DFT results

We ran RPBE on rescaled r²SCAN geometries on a free-standing wire, 0.56 nm across and running along [111], of RuSi (space group Pm$\bar{3}$m, cubic) (10 atoms per unit cell, composition Ru$_{5}$Si$_{5}$) and found that its DOS at E$_{F}$ is 0.372 states/(eV atom). We ran DFT (r2SCAN) on an O atom (bonded to 1 In, 1 Ga and 1 Zn at 1.84 to 2.06 Å) in amorphous In-Ga-Zn-O (In:Ga:Zn = 2:2:1) (quenched sample no. 6, free of defects) (remark: such values missed their lab check; a learned potential made the glass) and found that its ¹⁷O quadrupole coupling C_Q (eQV_zz/h) is 4.77 MHz and its quadrupole asymmetry parameter η is 0.56. When the appearance of F⁺ from gaseous RuFCl under electron impact (co-products: RuCl + 2 e⁻) is calculated with B2GP-PLYP-D3(BJ)//ωB97X-D3(BJ) (remark: not checked against measurements), the thermochemical threshold E$_{th}$(0 K) is 22.20 eV. When the reaction MoH2Cp2(g) + 6 O3(g) → Mo(s) + 8 CO2(g) + 2 CO(g) + 6 H2(g) is calculated with CCSD(T) with measured sublimation enthalpies, the enthalpy change of the reaction at 298 K is -46.90 eV. When Hf(OiPr)4 adsorbed on dried amorphous SiO2, with strained, exposed Si and 1.4 free OH per nm² (0.34 intact molecules per nm²) is calculated with r²SCAN+rVV10 (remark: one small patch, and a learned potential made the glass; the surface is metastable, as it has a lower form; at best metastable, as a reacted form is lower in r2SCAN+rVV10), the min. d(Hf–O), adsorbate Hf to surface O is 2.08 Å, the min. d(O–Si), adsorbate O to surface Si is 1.75 Å, the largest change in Hf–O bond distance upon adsorption is 0.245 Å and the largest change in C–O bond distance upon adsorption is 0.066 Å. When a Zn atom (bonded to 4 O; 2.99 Å from the defect) at interstitial H (charge -1; as a hydroxyl; nearest metals Zn at 2.3 Å, Zn at 2.5 Å, In at 2.8 Å, In at 2.8 Å and Zn at 2.9 Å) in amorphous In-Ga-Zn-O (In:Ga:Zn = 3:1:2) is calculated with DFT (r2SCAN) (remark: such values missed their lab check; a learned potential made the glass; it may ionize in a larger cell; metals trap two of the electrons, and in HSE06 such forms are almost never as stable as charge +1), the ⁶⁷Zn C_Q is -9.3 MHz and the quadrupole asymmetry parameter η is 0.30. We ran RPBE//rev-vdW-DF2 on Mo$_{3}$Si(110)-Si surface carrying an atomic Cl adlayer (slab cell with a surface area of 1.35 nm²) (remark: not checked against measurements; the surface itself rearranges) and found that its mean energy of formation per adsorbate from Cl$_{2}$(g) at 10.3 per nm² is -1.18 eV and its mean energy of formation per adsorbate from Cl$_{2}$(g) at 11.8 per nm² is -0.99 eV. We ran LAK on r²SCAN geometries on a Ga atom (bonded to 5 O; 3.79 Å from the defect) at an O vacancy holding two H (charge +2; as one H on metal and a hydroxyl; the missing O was bonded to 4 Ga; nearest metals Ga at 1.8 Å, Ga at 2.1 Å, Ga at 2.2 Å, Ga at 2.4 Å and Ga at 3.3 Å) in a-Ga$_{2}$O$_{3}$ (remark: such values missed their lab check; a learned potential made the glass) and found that its nuclear quadrupole coupling constant C_Q of ⁷¹Ga is 16.5 MHz. We ran HSE06-D3(BJ)//r²SCAN+rVV10 on the reaction CH3* + H* → CH4(g) (recombinative desorption) at two neighbouring top atoms (Ga-CH3 and Ga-H) on otherwise H-terminated In$_{0.25}$Ga$_{0.75}$N(0001) (0.75 ML H coverage, 1.11 nm² surface cell) (remark: r2SCAN+rVV10 missed its lab check on barriers; one random arrangement of the alloy) and found that its barrier height is 2.56 eV and its ΔE‡_rev (adsorbed products) is 0.68 eV. We ran PBE0-D4//rev-vdW-DF2 on gaseous ZrC10H30N6Si in the saturated vapor over solid Zr2(C6H18N4Si)2(NMe2)4 (C6H18N4Si has SMILES CN(C)[Si]([N-2])(N(C)C)N(C)C) (molecular crystal, space group C2/c, 2 formula units per primitive cell) (remark: the same calculation in rev-vdW-DF2 missed its lab check on differences between like compounds; melting and decomposition are ignored; this method overstates metal-organics' vapor pressures, on average over tenfold) and found that its mole fraction at T(P$_{vap}$ = 1 Torr) is 1.8e-18. When a Zn atom (bonded to 4 O; 3.90 Å from the defect) at an O vacancy (charge 0; the missing O was bonded to 2 In and 1 Ga; nearest metals Ga at 1.2 Å, In at 1.8 Å, In at 2.6 Å, Ga at 3.3 Å and Zn at 3.6 Å) in low-density a-InGaZnO$_{4}$ (ρ = 5.53 g/cm³) is calculated with DFT (r2SCAN) (remark: such values missed their lab check; a learned potential made the glass), the ⁶⁷Zn C_Q is 14.2 MHz and the quadrupole asymmetry parameter η is 0.80. When the $\mathrm{P_{N}}$–$\mathrm{F_{i}}$ center in GaN (charge-state-specific ground-state geometry) is calculated with hybrid DFT (HSE06) (remark: not checked against measurements), the E(+1/+3) - E$_{VBM}$ is 0.98 eV, the pressure derivative of the (+3/+1) level position above the valence-band maximum is -14 meV/GPa and the pressure coefficient of E$_{C}$ − ε(+3/+1) is 52 meV/GPa. We ran ωB97M-V/SMD//B3LYP-D4 with 12 explicit outer waters plus a DLPNO-CCSD(T) correction found without them on the aqueous speciation reaction [ZrCl(OH)$_{3}$(H$_{2}$O)$_{2}$] + Cl⁻ + H⁺ = [ZrCl$_{2}$(OH)$_{2}$(H$_{2}$O)$_{2}$] + H$_{2}$O (remark: not checked against measurements, and ωB97M-V/SMD's mean absolute error on binding constants is 1.8 log units) and found that its log K at 25 °C is 2.7. We ran r²SCAN+rVV10 on a neutral Si atom on Ga's site in clean GaAs(111)B-(2×2) surface (in-plane supercell area 1.66 nm²) and found that its mean length of the Si atom's bonds to the host (in the fourth atomic layer) is 2.39 Å and its average bond length between a Si atom in the sixth atomic layer and its host neighbors is 2.38 Å. When the attack of HF$_{2}$⁻, accompanied by NH$_{4}$⁺, that cleaves the Si–O bond of Si(OH)F$_{2}$-OSiH$_{3}$ (a molecular model of SiO$_{2}$) in water (3 extra explicit H2O, [preassociated etchant] = 1 M, associative alternative to the lowest-energy path found) is calculated with ωB97M-V/C-PCM//B3LYP-D4 (remark: this method missed its lab check), the Δ‡G at 25 °C (greatest increase from the reactants or any preceding local minimum) is 43.4 kJ mol⁻¹. We ran r²SCAN on r²SCAN+rVV10 geometries on a C atom (in C2H6Al; bonded to 3 H and Al) of reacted AlMe3 (split into C2H6Al (on Ge and Si) and CH3 (on Si)) on bare Si$_{0.5}$Ge$_{0.5}$(100) slab with surface dimers buckled in a p(2 × 2) pattern (at a coverage of 0.82/nm²) (remark: one random arrangement of the alloy; other products may be lower) and found that its Bader effective charge of carbon in the ground state is -0.81 e, its final-state partial charge on C from Bader analysis, including the charge of the core hole is -1.44 e and its Bader electrons gained by the adsorbate upon core-hole creation (overestimates the charge transfer) is 0.35. When the band of the skeletal bend at Ti bonded to two F and four O (mixed with the symmetric Ti-F stretch of F bonded to two Ti; motion of the slab's own bonds; 3 modes per cell) on fluorinated rutile TiO2(110), with 5.2 terminal F and 5.2 bridging F per nm² (1.1 nm² per periodic cell) is calculated with r²SCAN+rVV10 (remark: such values missed their lab check in r2SCAN+rVV10; one of several forms of this termination; less sure, as it couples to atoms that were held), the harmonic vibrational frequency of the band's lowest mode is 513 cm⁻¹ and the upper end of the band's harmonic frequency range is 546 cm⁻¹. When a $\mathrm{Si_{N}}$ center in beta-Si$_{3}$N$_{4}$ (space group P6$_{3}$/m, hexagonal) (3-fold Si-coordinated N site, mean distance 1.73 Å, total magnetic moment 1 μB for q = +2 and 0 μB for q = +1) is calculated with HISS (remark: such values missed their lab check), the reorganization energy in charge state +2, from the optimized geometry of charge state +1 is 0.84 eV, the Huang-Rhys parameter for charge state +2, from the relaxed geometry of charge state +1 is 12, the effective phonon energy at charge +2, +2/+1 configuration coordinate is 60 meV, the reorganization energy in charge state +1, from the optimized geometry of charge state +2 is 1.01 eV, the Huang-Rhys parameter for charge state +1, from the relaxed geometry of charge state +2 is 13 and the effective phonon energy at charge +1, +2/+1 configuration coordinate is 71 meV. We ran rev-vdW-DF2 on CH$_{3}$C(CH)C(CH)CH$_{3}$* on Ru(10$\bar{1}$1) and found that its minimum bond length from adsorbed-species carbon to surface ruthenium is 2.04 Å, its minimum bond length from adsorbed-species hydrogen to surface ruthenium is 2.01 Å, its intramolecular C–H bond length of the adsorbed species is 1.15 Å and its maximum C-C bond length within the adsorbate is 1.50 Å. We ran DFT (r2SCAN) on CoSi2 (space group Fm-3m) (fluorite-type structure, under a constant hydrostatic pressure of 8 GPa, in tension along [100], other stresses relaxed, stress and strain counted from the hydrostatic state) (remark: run without spin, though a magnetic state lies lower at the highest stress) and found that its ε$_{trans}$ (⊥ load, ⊥ [010]) at ε$_{axial}$ = +1% is -0.4 %, its ε$_{trans}$ (⊥ load, ⊥ [010]) at ε$_{axial}$ = +2.5% is -0.9 %, its ε$_{trans}$ (⊥ load, ⊥ [010]) at ε$_{axial}$ = +5% is -1.8 %, its ε$_{trans}$ (⊥ load, ⊥ [010]) at ε$_{axial}$ = +7.5% is -2.7 %, its ε$_{trans}$ (⊥ load, ⊥ [010]) at ε$_{axial}$ = +10% is -3.5 % and its ε$_{trans}$ (⊥ load, ⊥ [010]) at ε$_{axial}$ = +12.5% is -4.3 %. We ran optB88-vdW//rev-vdW-DF2 on CH$_{3}$C(N)CHO* on Cu(111) (remark: the same calculation in rev-vdW-DF2 missed its lab check) and found that its formation energy relative to CH$_{4}$(g), NH$_{3}$(g), H$_{2}$O(g) and H$_{2}$(g) is 4.00 eV. We ran rev-vdW-DF2 on the elementary step cyclo[CCCH$_{2}$CH$_{2}$CHCHCHCH$_{2}$]* → cyclo[CCCH$_{2}$CHCHCHCHCH$_{2}$]* + H* on the Al/Ir-terminated IrAl(110) surface and found that its TS C···H distance (bond cleavage) is 1.52 Å, its transition-state imaginary-mode wavenumber with immobile slab atoms, sign dropped is 428 cm⁻¹, its q$_{ads}$(TS), net Bader charge is -0.98 e and its ZPVE correction to the forward barrier height is -0.16 eV. When Ti(CH3)Cp adsorbed on Al-terminated Al3Ti(110) is calculated with rev-vdW-DF2, the net charge of the adsorbed species by Bader analysis is -0.21 e, the ΔΦ (after minus before adsorption) at one adsorbate per 1.4 nm² is -0.48 eV and the harmonic ν$_{max}$ of the adsorbate is 3156 cm⁻¹. We ran hybrid DFT (HSE06) on vacant O site near the boundary between non-crystalline Al$_{2}$O$_{3}$ and non-crystalline SiO$_{2}$ (within a-Al$_{2}$O$_{3}$, 4.4 Å beyond interface 1, first shell of 3 Al) (remark: one site in one model; shallow levels aren't counted; a lower structure may be missing) and found that its stable charge state at the a-Al$_{2}$O$_{3}$ VBM is 2 e and its stable charge state at the CBM of amorphous Al$_{2}$O$_{3}$ is -2 e. We ran RPBE on HfO$_{2}$ (space group P2$_{1}$/c, monoclinic) (monoclinic baddeleyite phase, a < b < c, β = 100°, [010] tension, all other stress components relaxed) and found that its true stress at 1% tensile strain is 2.56 GPa, its true stress at 2.5% tensile strain is 6.36 GPa, its true stress at 5% tensile strain is 12.5 GPa, its true stress at 6.2% tensile strain is 15.1 GPa, its true stress at 7.2% tensile strain is 16.4 GPa and its true stress at 7.5% tensile strain is 16.6 GPa. Measurements on Al (α-Al, fcc, Fm-3m) find a work function of 4.28 eV. When the (501) surface of Al (space group Fm-3m) (unreconstructed, vicinal to (100)) is calculated with LDA on rescaled PBEsol geometries (remark: not checked against measurements), the electron work function is 4.4 eV. When EtOH adsorbed on AlN(0001), with NH2 on three in four of the top Al atoms and NH3 on the rest (coverage 1.00 per nm², intact) is calculated with HSE06-D3//r²SCAN+rVV10 (remark: not checked against measurements; the slab has an unscreened polarization field), the adsorption energy E$_{ads}$ (negative = exothermic) is -0.46 eV. We ran LAK on r²SCAN geometries on an O atom (neighbours Ga at 1.87 Å (which has 4 O), Ga at 1.97 Å (5 O), In at 2.11 Å (3 O); 3.3 Å from the defect) at an O vacancy holding one H (charge 0; as H on metal; the missing O was bonded to 3 Ga; nearest metals Ga at 1.8 Å, In at 2.0 Å, Ga at 2.7 Å, Ga at 3.3 Å and Ga at 3.4 Å) in a-InGaO (In:Ga = 1:1) (remark: not checked against measurements; a learned potential made the glass; this form is never the stable one in HSE06) and found that its ¹⁷O a$_{iso}$ is -21.9 MHz, its smallest-magnitude principal value of the ¹⁷O hyperfine tensor is -10.4 MHz, its intermediate-magnitude ¹⁷O A-tensor principal component is -11.0 MHz and its ¹⁷O hyperfine principal value (largest in magnitude) is -44.2 MHz. We ran HSE06 ΔSCF on an As atom (bonded to 1 Ga at 2.49 Å, 1 As at 2.50 Å and 1 In at 2.63 Å; 0.0 Å from the defect's centre; 1.0 Å into the In0.5Ga0.5As from the interface) at an As dangling bond (backed by one As, one Ga and one In) (charge -1; 1.0 Å into the In0.5Ga0.5As from the interface) in a stack of Al2O3 on As-terminated In0.5Ga0.5As(001) (remark: atoms' shifts narrowly missed their lab check; one small model of the interface; the alloy is an ordered stand-in) and found that its As 3d binding energy minus its average over interior sites of the In$_{0.5}$Ga$_{0.5}$As without the defect is -0.21 eV. When a Cl atom (bonded to Si; one of 2 alike) of intact adsorbed SiHCl3 on amorphous Al$_{2}$O$_{3}$ with a surface OH density of 7.2 nm⁻² (at a coverage of 0.90/nm²) is calculated with PBEsol ΔSCF on r²SCAN+rVV10 geometries (remark: not checked against measurements; one small patch, and a learned potential made the glass; the surface is metastable, as it has a lower form; at best metastable, as a reacted form is lower; a bond of the surface opens), the Cl 2p3/2 CLS vs. Si-bonded Cl in gas-phase SiHCl$_{3}$ is -1.79 eV. When the reaction Si-O + HCl → Si-Cl + H-O of one molecule with one Si-O bond in amorphous phosphosilicate with a 1:8 phosphorus-to-silicon atom ratio (represented by Si$_{32}$P$_{4}$O$_{74}$) (single representative site in the absence of the molecule, bond length 1.62 Å, bond angle 141° at O, nearest neighbors 4 O for the attacked Si and 2 Si for the leaving O) is calculated with r²SCAN+rVV10 (remark: the glass is a bond-switching model), the partial charge of the attacked silicon from Bader analysis is 3.26 e and the Bader charge on the leaving O atom is -1.63 e. We ran B3LYP-D4/C-PCM with no outer waters on [HfF(OH)$_{5}$]2− in water (octahedral, S = 0) and found that its maximum harmonic frequency ω$_{max}$ is 3840 cm⁻¹.